Computed values

orthorhombic MoN [Pnma, #62], argon trapped by the nitrogen vacancy, argon with 6 Mo and 8 N in its coordination shell by r2SCAN => Ar Bader charge -0.33 e, V_Bader(Ar) 12.5 Å3
bare Mo(110), band of the bend of CH bonded to two C and three Mo (mixed with the bend of CH bonded to two C, Mo and Pt; the 3rd highest in wavenumber of 4 such; 2 modes per cell) at the reacting site after the step Pt(MeCp)Me3 → Pt(MeCp)Me2* + Me*, 1.1 nm² cell by rev-vdW-DF2 (remark: not checked against measurements; other bonds also changed, which the equation doesn't show; the product may have lower forms) => surface-normal component of the infrared intensity per cell 0.1 km/mol
amorphous In-Zn oxide (In:Zn = 1:3), O atom (bonded to 2 In and 2 Zn; 3.16 Å from the defect) at an O vacancy (charge +2; the missing O was bonded to 3 In and 1 Zn; nearest metals In at 2.0 Å, Zn at 2.3 Å, In at 2.4 Å, In at 2.7 Å and In at 3.5 Å) by LAK on r2SCAN geometries (remark: such values missed their lab check; a learned potential made the glass; includes a lasting rearrangement of the glass) => ¹⁷O QCC (C_Q) 2.41 MHz
gas-phase dissociative electron attachment e⁻ + AlMe2(NC4H8) → AlMe2⁻ + NC4H8, ligand: pyrrolidino by ωB97M-V//ωB97X-D3(BJ) (remark: not checked against measurements) => thermochemical onset at 0 K 3.18 eV